Cu7Ir (P4/mmm) was studied in DFT (PBEsol), where its resistivity ρ at 300 K equals 6.8 μΩ cm.